compound; symmetry; method; result
TiTa5C4; C2/m; r2SCAN meta-GGA; "L* (CIELAB colour) 76; a* 0.00; color parameter b* 2; CIELAB chroma C* 2"
Rb3AlCl6; P2_1/c, monoclinic; r2SCAN+rVV10; "average partial charge on rubidium by Bader partitioning 0.87 e; average partial charge on aluminum by Bader partitioning 2.48 e; average partial charge on chlorine by Bader partitioning -0.85 e"
Fr4ZnAs2; R-3m, rhombohedral; r2SCAN+rVV10 shifted to the HSE06 gap; "refractive index at 589 nm (E ⊥ c) 3.01; refractive index at 589 nm for light polarized along c 3.25"
HgBeTe2; P-4m2, tetragonal; r2SCAN+rVV10; me* 0.25 m_e
La5Ru3In2; I2_13, cubic; r2SCAN meta-GGA; electronic density of states at the Fermi level N(EF) 0.77 per eV per atom
CoNi2; C2/c; r2SCAN meta-GGA; "cobalt 3d occupation number per atom 7.7; occupied Co 3d band center relative to the Fermi level -3.05 eV; nickel 3d occupation number per atom 8.8; occupied Ni 3d band center relative to the Fermi level -2.42 eV"
Ti6SiAs2; P-62m, hexagonal; r2SCAN meta-GGA; "average partial charge on titanium by Bader partitioning 1.05 e; average partial charge on silicon by Bader partitioning -2.40 e; average partial charge on arsenic by Bader partitioning -1.95 e"
V6PtSi; Pm-3, cubic; r2SCAN meta-GGA; "vanadium 3d occupation number per atom 4.0; occupied V 3d band center relative to the Fermi level -1.78 eV; platinum 5d occupation number per atom 8.7; occupied Pt 5d band center relative to the Fermi level -5.02 eV; silicon 3p occupation number per atom 3.2; occupied Si 3p band center relative to the Fermi level -3.85 eV"
TaNb2Zn; P4mm; r2SCAN meta-GGA; K0 169 GPa
Sc2Ir2O7; Fd-3m, cubic; r2SCAN meta-GGA; site-averaged Ir spin moment (incl. induced contributions) 0.99 μ_B
MgCu6In; Amm2; r2SCAN meta-GGA; formation enthalpy -0.02 eV/atom
Cs2Mg2S3; C2/m, monoclinic; r2SCAN+rVV10; "cesium 5p occupation number per atom 6.0; Cs 5p-band center vs. VBM (occupied states) -8.12 eV; sulfur 3p occupation number per atom 5.4; S 3p-band center vs. VBM (occupied states) -1.62 eV"
Sc4AuGeC2; P-6m2, hexagonal; r2SCAN meta-GGA; "ε2 at 0.5 eV excluding the intraband (Drude) term 37; ε2 at 0.75 eV excluding the intraband (Drude) term 18; ε2 at 1 eV excluding the intraband (Drude) term 6.9; ε2 at 1.25 eV excluding the intraband (Drude) term 8.1; ε2 at 1.5 eV excluding the intraband (Drude) term 16; ε2 at 2 eV excluding the intraband (Drude) term 24"
Ag2F3; R-3c, rhombohedral; r2SCAN meta-GGA; "Curie temperature 239 K; magnetic transition temperature (MFA) 312 K; TCW 312 K; total magnon bandwidth W_mag 741 meV"
RbLiPuS3; P2_1/m, monoclinic; HSE06 hybrid DFT; calculated band gap 1.74 eV
Cu2OF2; Ibam, orthorhombic; HSE06 hybrid DFT; calculated smallest direct gap 2.65 eV
Bi2FeGaO6; Cm, monoclinic; r2SCAN+U; "electron effective mass along b 0.40 m_e; effective mass of electrons along the ab-plane normal 0.42 m_e; effective electron mass in the a direction 0.46 m_e"
LaSeS; I4/mmm, tetragonal; r2SCAN meta-GGA; "La 5d projected DOS at the Fermi level (states/eV per La atom) 0.095; La 4f projected DOS at the Fermi level (states/eV per La atom) 0.030; Se 4p projected DOS at the Fermi level (states/eV per Se atom) 0.33; S 3p projected DOS at the Fermi level (states/eV per S atom) 0.013"
La3GeSb; Cmcm, orthorhombic; r2SCAN+rVV10; magnetic moment 0.21 μB/atom
Na3Y2ScO6; C2/m, monoclinic; r2SCAN shifted to the HSE06 gap; "long-wavelength index of refraction 1.81; high-frequency dielectric constant 3.27; refractive index at 589 nm 1.84; birefringence in the long-wavelength limit 0.091; birefringence Δn at 589 nm 0.097; Abbe value 42"
LaCrF7; P21/c; HSE06 hybrid DFT; largest sphere-integrated Cr moment magnitude 1.63 μ_B
Bi2Fe2Al2O9; Pbam; r2SCAN+U; "elastic stiffness C11 143 GPa; elastic stiffness C12 85.4 GPa; elastic stiffness C13 66.4 GPa; elastic stiffness C22 175 GPa; elastic stiffness C23 72.0 GPa; elastic stiffness C33 214 GPa"
CuMnTe4; P2_1/c, monoclinic; r2SCAN+rVV10; "local magnetic moment on Cu -0.08 μ_B; local magnetic moment on Mn 4.21 μ_B"
Cu2IrIn; P4/mmm, tetragonal; r2SCAN meta-GGA; "size of the In NMR quadrupolar coupling CQ 235 MHz; frequency of the uppermost In NQR line 39.2 MHz"